Calculations on Cd2S3Se3Sn4 [P2/m, monoclinic] (under biaxial strain of +1% in the (100) plane) with PET-OMAD-S (machine-learned potential) yield a strain energy of 1.107 meV/atom and a half-trace of the in-plane stress tensor (compression negative) of 0.747 GPa. With LAK, we obtain for In3Na2PbSn2 [Pmmm, orthorhombic] a DOS at EF of 0.484 states/eV per atom.